rhombohedral CsBe2MoF8 [R-3]
functional: r²SCAN+U
in-plane (ab) electron effective mass: 46 m_0

monoclinic NaFeV2O7 [C2]
functional: r²SCAN+U
electron effective mass along [010]: 4.3 m_0
electron effective mass along a direction 11° from [101]: 5.5 m_0
electron effective mass along a direction 12° from [10−1]: 15 m_0

tetragonal BaPr2CoS5 [I4/mcm]
functional: DFT (r2SCAN)
in-plane (ab) electron effective mass: 2.3 m_0
effective electron mass in the c direction: 1.7 m_0

rhombohedral ZnGeF6 [R-3]
functional: DFT (r2SCAN)
in-plane (ab) electron effective mass: 0.57 m_0
effective electron mass in the c direction: 0.50 m_0

orthorhombic K2PbO3 [Cmc21]
functional: DFT (r2SCAN)
effective electron mass in the c direction: 0.40 m_0
electron effective mass along the a axis: 0.64 m_0
electron effective mass along [010]: 0.64 m_0

triclinic KCo2PdBr8 [P-1]
functional: r²SCAN+U+rVV10
electron mass 4° off the a-axis: 3.5 m_0
effective electron mass at 18° to the b* axis: 17 m_0
me* at 7° from the ab-plane normal: 41 m_0

orthorhombic Sr2PdO4 [Pbam]
functional: DFT (r2SCAN)
effective electron mass in the c direction: 1.4 m_0
electron effective mass along the a axis: 3.3 m_0
electron effective mass along [010]: 9.3 m_0

Na2BaH4 [Cmcm]
functional: r²SCAN+rVV10
electron effective mass along the a axis: 0.42 m_0
electron effective mass along [010]: 0.85 m_0
effective electron mass in the c direction: 5.4 m_0

double perovskite Tb2NiMnO6
functional: r²SCAN+U
electron effective mass along [010]: 1.9 m_0
electron effective mass perpendicular to the ab plane: 2.0 m_0
electron effective mass along the a axis: 3.9 m_0

monoclinic Cs2Cu2ThSe4 [C2/m]
functional: r²SCAN+rVV10
electron effective mass along [010]: 0.50 m_0
electron mass 2° off the c-axis: 0.58 m_0
effective electron mass at 2° to the a* axis: 7.3 m_0

tetragonal Cs2IrBr2F4 [I4/mmm]
functional: r²SCAN+rVV10
effective electron mass in the c direction: 49 m_0

trigonal BaHgNpBr6 [P312]
functional: r²SCAN+rVV10
in-plane (ab) electron effective mass: 15 m_0
effective electron mass in the c direction: 18 m_0

orthorhombic CoCrF5 [Immm]
functional: r²SCAN+U
electron effective mass along the a axis: 1.1 m_0
effective electron mass in the c direction: 5.5 m_0
electron effective mass along [010]: 5.8 m_0

monoclinic Bi2ScCrO6 [P21/c]
functional: r²SCAN+U
electron effective mass along [010]: 0.51 m_0
me* at 15° from the ab-plane normal: 0.54 m_0
electron mass 15° off the a-axis: 1.0 m_0

C6H8FeKN3O10 [P2/c]
functional: r²SCAN+U+rVV10
effective electron mass in the c direction: 1.7 m_0
electron effective mass along [010]: 2.5 m_0
effective electron mass along a*: 37 m_0

Nd2W3O12 [C2/c]
functional: DFT (r2SCAN)
electron effective mass along a direction 13° from [10−1]: 1.4 m_0
electron effective mass along [010]: 2.2 m_0
electron effective mass along a direction 11° from [101]: 2.7 m_0